First-principles data

| Compound | Symmetry | Case | Theory | Remark | Result |
|---|---|---|---|---|---|
| RbFeIO6 | P312 | - | r²SCAN | - | ab-plane effective electron mass 16 m_e |
| BaBi2O6 | P-31m | Sn replacing Bi (Sn_Bi), in equilibrium with the phases into which the crystal would decompose | r2SCAN with HSE06 band edges | - | energy of formation for net charge +2 with the electron chemical potential at the VBM 0.39 eV |
| SbTe | P-3m1 | holes | r2SCAN + SOC | The undoped crystal's own electrons and holes change the coefficient by 10 μV/K or more up to 10¹⁹ per cm³ at 300 K, up to 10²⁰ at 600 K and up to 10²⁰ at 900 K, and the second set's often at heavier doping and lower temperature too. Those values hang on the overlap, and on giving electrons and holes the same relaxation time. r2SCAN can close a real gap. HSE06 gives these bands no gap | Seebeck coefficient (1e+21 cm⁻³ doping, 600 K) 31 μV K⁻¹ |
| InAlP (43.75% In)/AlGaAs (68.75% Al) heterojunction, strained to GaAs (001) | - | - | HSE06 + SOC | - | conduction band offset ΔEc (positive if lower in the first layer) 0.139 eV |
| CrOSe | C2/m | - | r2SCAN + SOC | - | chromium orbital moment m_orb for the [−0.18 0 1] spin direction -0.022 Bohr magnetons; selenium orbital moment m_orb for the [−0.18 0 1] spin direction 0.003 Bohr magnetons |
| SrFeRhO6 | P312 | - | r2SCAN + SOC | - | Fe orbital moment for magnetization along the c axis 0.014 Bohr magnetons; Rh orbital moment for magnetization along the c axis 0.008 Bohr magnetons; orbital magnetic moment of iron with spins along [110] 0.002 Bohr magnetons |
| K2CuIn3Se6 | C2/c | on the r2SCAN+rVV10 structure | G₀W₀@r2SCAN, plus r2SCAN's shift by spin-orbit coupling | - | calculated band gap 2.06 eV |
| Ba2WO3F4 | Cc | W interstitial (W_i) | r2SCAN with HSE06 band edges | further charges may be stable | transition level (+/3+) above Ev 4.12 eV; transition level (+/3+) below Ec 1.17 eV; donor level (0/+) above Ev 4.63 eV; donor ionization energy (0/+) 0.66 eV |
| 1L-WSe2/1L-BiTeI | - | - | r2SCAN+rVV10 | unreliable, as it has next to no gap | interface dipole barrier -0.012 eV |
| ScIrZn2 | I4/mmm | - | r²SCAN | - | zz component of the Ir electric-field-gradient tensor in its principal axis system -1.58 ×10²¹ V/m²; Ir quadrupolar asymmetry parameter ηQ 0.00 |
| rubidium niobate | P4mm | vacancy on the O sublattice (V_O), site 2c at 0.5 0 0.6, in the growth that favours it most | r2SCAN with HSE06 band edges | further charges may be stable | defect formation energy with EF halfway between the VBM and CBM -1.50 eV |
| Bi2In4S9(001) (P21/m) grown on SnO(001) (P4/nmm) | - | - | r2SCAN+rVV10 with HSE06 band edges | this method missed its lab check | conduction band offset ΔEc (positive if lower in the substrate) 0.72 eV |
| C4H8Li2O8 | P-1 | holes | HSE06 + SOC | - | peak relaxation-time-normalized power factor at 900 K 21 ×10¹⁰ W/(m K² s) |
| Ag2AuBi | P4/mmm | 197Au Mössbauer spectrum | r²SCAN | - | electric quadrupole splitting at the gold nucleus -0.29 mm/s; zz component of the Au electric-field-gradient tensor in its principal axis system -2.75 ×10²¹ V/m²; Au quadrupolar asymmetry parameter ηQ 0.00 |
| Rb2CdP2O7 | P21/c | - | r²SCAN | - | single-axis rms displacement u_rms (Rb, 0 K) 0.054 Å; single-axis rms displacement u_rms (Cd, 0 K) 0.041 Å; single-axis rms displacement u_rms (P, 0 K) 0.046 Å; single-axis rms displacement u_rms (O, 0 K) 0.066 Å |
| RhSF | P3m1 | F interstitial (F_i), in the growth that favours it most | r2SCAN+rVV10 with HSE06 band edges | - | energy of formation for net charge +1 with the electron chemical potential at the VBM 0.15 eV |